Calculated properties

Q: What does r2SCAN+rVV10 give for monoclinic mercury chromium tantalum sulfide (Hg2CrTa2S6) (C2/m)?
A: The μ_0M is 0.092 T and the spin polarization at the Fermi level is -86 %.

Task: estimate the r²SCAN result for tetragonal Ge1 Ni7 P2 (I4/mmm).
Answer: volume-normalized absorption cross section of a small nanosphere in water (400–700 nm) 22 μm²/μm³ and volume-normalized absorption cross section of a small nanosphere in water (700–1350 nm) 4.7 μm²/μm³

Q: What does r²SCAN give for orthorhombic FeAl3 (iron trialuminide) (Cmcm)?
A: The average Bader volume of Fe is 27.9 Å3 and the average Bader volume of Al is 9.5 Å3.

Q: What does r²SCAN give for triclinic CuNb2O6 (copper niobate) (P-1)?
A: The energy separation to the next valence band of the same spin is 0.22 eV.

Q: What does r²SCAN give for orthorhombic barium strontium palladium silicide (BaSrPdSi3) (Fmmm)?
A: The real part ε_1 of the complex permittivity for 633 nm light is 1.5 and the imaginary dielectric function ε_2(633 nm) is 7.5.

Q: What does r²SCAN give for Sc2SbS (R-3m)?
A: The DOS at the Fermi level is 0.47 per eV per atom.

Task: estimate the r²SCAN result for cubic Sc-Zn-Ga compound Sc2ZnGa (Fm-3m).
Answer: shear modulus μ 52.4 GPa, E 130 GPa, Poisson's ratio 0.24, ρ 5.06 g/cc, bulk modulus B 84.7 GPa and A_U 1.9

Q: What does r²SCAN give for YCo2CP (Cmcm)?
A: The ω_p is 2.07 eV, the root-mean-square Fermi velocity is 1.93 ×10⁵ m/s, the product of electrical resistivity ρ and carrier mean free path λ is 24.6 ×10⁻¹⁶ Ω m², the ω_p,min is 1.80 eV, the highest plasma frequency ω_p in any direction is 2.33 eV and the product of resistivity and electron mean free path along the most favourable axis is 19.4 ×10⁻¹⁶ Ω m².

Q: What does r²SCAN give for YNbAl4 (F-43m)?
A: The electric field gradient (EFG) V_zz at yttrium nuclei is 0.00 ×10²¹ V/m², the electric field gradient (EFG) V_zz at niobium nuclei is 0.00 ×10²¹ V/m², the electric field gradient (EFG) V_zz at aluminum nuclei is 0.55 ×10²¹ V/m², the asymmetry parameter of the electric field gradient at Al is 0.00, the magnitude of C_Q(Al) is 1.95 MHz and the highest ν_NQR(Al) is 0.586 MHz.

Task: estimate the r2SCAN+rVV10 result for tetragonal La-Rh-Bi compound La2RhBi4 (P-4m2).
Answer: shear modulus μ 20.2 GPa, E 54.5 GPa, Poisson's ratio 0.35, ρ 9.59 g/cc, bulk modulus B 59.2 GPa and A_U 2.0

Task: estimate the r²SCAN result for MnPd2Cu (Fm-3m).
Answer: shear modulus μ 52.0 GPa, E 140 GPa, Poisson's ratio 0.35, ρ 9.79 g/cc, bulk modulus B 155 GPa and A_U 3.7

Q: What does r²SCAN give for tetragonal calcium magnesium zinc oxide (CaMgZn2O4) (I-42m)?
A: The enthalpy of formation is -2.25 eV atom⁻¹.